{"compound": "reaction Ti(C6H6)2* → Ti(cyclo[CCHCHCHCHCH])(C6H6)* + H* on Si-terminated C54-TiSi2(111) precovered with 1.7 C6H6 per nm²", "system": "lateral cell area: 1.82 nm²", "method": "optB88-vdW//rev-vdW-DF2", "remark": "the same calculation in rev-vdW-DF2 missed its lab check on clean surfaces' barriers; the barrier may be too low, as DFT didn't follow the whole path; any barrier to entering the layer is left out", "energy of the transition state relative to the gas-phase reactant [eV]": -0.80}
{"compound": "single In atom adsorbed at a close-packed step of Mo(110)", "method": "r²SCAN+rVV10", "remark": "this method missed its lab check on barriers; the slab's magnetism may be an artefact", "hopping barrier on the upper terrace [eV]": 0.279, "hopping barrier along the step's foot [eV]": 0.304, "barrier for descending the step by a hop, from its upper edge [eV]": 0.621, "Ehrlich-Schwoebel barrier by a hop (descent saddle less terrace saddle) [eV]": 0.464, "barrier for descending the step by exchange, from its upper edge [eV]": 1.162, "Ehrlich-Schwoebel barrier by exchange (descent saddle less terrace saddle) [eV]": 1.005}